{"formula": "4H-SiC(0001), with one H on each top Si atom", "case": "reaction Si-H* + SiMe3(NMe2) → Si-SiMe3* + HNMe2 (ligand exchange on a hydrogen-ended surface), 0.98 nm² cell", "xc": "r2SCAN+rVV10", "remark": "on the hexagonally stacked one of this polytype's two terraces", "Bader charge of the reacting H atom at the transition state [e]": 0.39, "Bader charge of the reacting N atom at the transition state [e]": -1.13}
{"formula": "amorphous Si3N4 with 4.3×10¹⁴ cm⁻² NH2 and 4.3×10¹⁴ cm⁻² NH", "case": "reaction N-H* + HfCp(NMe2)3 → N-Hf(C5H5)(NMe2)2* + HNMe2 (HfCp(NMe2)3 = (cyclopentadienyl)tris(dimethylamido)hafnium) at a full inhibitor layer of CF3COOH (bound by CF3COOH + NH2* → C2O2F3* + NH3; 3.4 per nm²), less one molecule per cell,, supercell area of 1.16 nm²", "xc": "r2SCAN+rVV10", "remark": "an unconfirmed saddle; one patch of a glass that a learned potential made; the slab has a lower form", "Bader charge of the reacting H atom at the transition state [e]": 0.43, "Bader charge of the reacting Hf atom at the transition state [e]": 2.39}
{"formula": "TiN(111), with a full layer of O in the places of the next N, and H on one O in three", "case": "reaction O-H* + SiMe3(NMe2) → O-SiMe3* + HNMe2 (first ligand exchange), 0.93 nm² cell", "xc": "r2SCAN+rVV10", "remark": "the saddle covers only a later part of the step", "Bader charge of the reacting H atom at the transition state [e]": 0.45, "Bader charge of the reacting Si atom at the transition state [e]": 2.96, "Bader charge of the reacting N atom at the transition state [e]": -1.22}
{"formula": "α-cristobalite SiO2(101) with 4.9 NH2 per nm²", "case": "reaction N-H* + Sn(NMe2)4 → N-Sn(NMe2)3* + HNMe2 (first ligand exchange), 1.63 nm² cell", "xc": "r2SCAN+rVV10", "remark": "the surface is metastable, as it has a lower form", "Bader charge of the reacting H atom at the transition state [e]": 0.50, "Bader charge of the reacting Sn atom at the transition state [e]": 2.19}
{"formula": "bare Ru(0001)", "case": "reaction [C6H5N]H* + HfCp(NMe2)3 → [C6H5N]Hf(C5H5)(NMe2)2* + HNMe2 (HfCp(NMe2)3 = (cyclopentadienyl)tris(dimethylamido)hafnium) at a full inhibitor layer of aniline (bound by aniline → C6H6N* + ½ H2; 1.9 per nm²), 1.57 nm² cell", "xc": "r2SCAN+rVV10", "Bader charge of the reacting H atom at the transition state [e]": 0.46, "Bader charge of the reacting Hf atom at the transition state [e]": 2.38}
{"formula": "hydroxylated m-HfO2(-111) (2.3 terminal OH nm⁻², 2.3 bridging OH nm⁻²)", "case": "reaction O-H* + SiH2(NEt2)2 → O-SiH2(NEt2)* + HNEt2 (first ligand exchange), surface supercell of 1.31 nm²", "xc": "r2SCAN+rVV10", "remark": "the reference surface relaxed to a lower form", "Bader charge of the reacting H atom at the transition state [e]": 0.58, "Bader charge of the reacting Si atom at the transition state [e]": 3.08, "Bader charge of the reacting N atom at the transition state [e]": -1.42}
{"formula": "Cu2O(100) with 5.6 bridging OH per nm² (a model of copper's native oxide)", "case": "reaction O-H* + MoOF4 → O-MoF4(OH)*, 1.43 nm² cell", "xc": "r2SCAN+rVV10", "Bader charge of the reacting H atom at the transition state [e]": 0.63, "Bader charge of the reacting Mo atom at the transition state [e]": 2.77}
{"formula": "hydroxylated wurtzite ZnO(0001), with 5.6 bridging OH per nm²", "case": "reaction O-H* + SiH2Cl2 → O-SiH2Cl* + HCl (first ligand exchange), 1.08 nm² cell", "xc": "r2SCAN+rVV10", "remark": "the polar slab has an unscreened field; the saddle covers only part of the step", "Bader charge of the reacting H atom at the transition state [e]": 0.60, "Bader charge of the reacting Si atom at the transition state [e]": 2.96, "Bader charge of the reacting Cl atom at the transition state [e]": -0.74}
{"formula": "bare Ir(111)", "case": "reaction C5H5* → C5H4* + H* (ligand's decomposition on a metal; following CpH → C5H5* + H), 1.02 nm² cell", "xc": "r2SCAN+rVV10", "Bader charge of the reacting H atom at the transition state [e]": 0.04}
{"formula": "amorphous Ta2O5 with 4.7 OH per nm²", "case": "reaction O-H* + AlMe3 → O-AlMe2* + CH4 (first ligand exchange), 1.27 nm² cell", "xc": "r2SCAN+rVV10", "remark": "one patch of a glass that a learned potential made", "Bader charge of the reacting H atom at the transition state [e]": 0.50, "Bader charge of the reacting Al atom at the transition state [e]": 2.44, "Bader charge of the reacting C atom at the transition state [e]": -0.66}
{"formula": "hydroxylated anatase-phase TiO2 (001), terminal OH site density 4.7 per nm²", "case": "reaction O-H* + InMe3 → O-InMe2* + CH4 (first ligand exchange), surface supercell of 1.28 nm²", "xc": "r2SCAN+rVV10", "Bader charge of the reacting H atom at the transition state [e]": 0.53, "Bader charge of the reacting In atom at the transition state [e]": 1.35, "Bader charge of the reacting C atom at the transition state [e]": -0.48}
{"formula": "Mo (110), bare", "case": "reaction tBuCOOH → C5H9O* + O* + H* (in which further bonds part too; tBuCOOH = pivalic acid), supercell area of 1.12 nm²", "xc": "r2SCAN+rVV10", "Bader charge of the reacting H atom at the transition state [e]": 0.13}